According to PET-MAD-S 1.6 (machine-learned potential), ScPo (P63/mmc) has a formation energy of -0.80 eV per atom.

According to optB88-vdW, a neutral C vacancy in TiVCSi (Pmm2) (32-atom cell) has a density of states within about 0.4 eV of the Fermi level of 0.695 states/eV per atom.

According to DFT-r2SCAN, Ti2C (dititanium carbide) (P-62m) has a volume of 11.6 Å³ per atom.

According to DFT-r2SCAN, Mo2InGaO8 (C2) has a net magnetic moment of 0.17 μB per atom.